DFT results

Calculations on monoclinic Ge6H14O5 [C2] (P = 3 GPa) with r2SCAN+D3(BJ) yield a m_e* of 0.79 m0. With r2SCAN, we obtain for monoclinic Lu2AlNbO7 (lutetium aluminum niobium oxide) [Cm] (+1.6% isotropic strain within the (001) plane) (remark: doubtful) a m_e* of 2.74 m0. With HSE06, we obtain for orthorhombic Al8P5Bi3 [Amm2] a m_e* of 0.29 m0. With r2SCAN+D3(BJ), we obtain for monoclinic C2Cl3N [P21/c] (P = 1.5 GPa) a m_e* of 1.46 m0. Calculations on tetragonal ordered CaSn0.5Si0.5P2 [I-4] (at the lattice parameters of Cd2SnSiP4) with SOGGA11 yield a m_e* of 0.70 m0. With LDA, we obtain for tetragonal Li5PTe [P4/mmm] a m_e* of 0.44 m0. Calculations on hexagonal Ba3As2P [P-62m] with r2SCAN yield a m_e* of 0.28 m0. With r2SCAN+D3(BJ), we obtain for cubic calcium disulfide [Pa-3] a m_e* of 1.57 m0.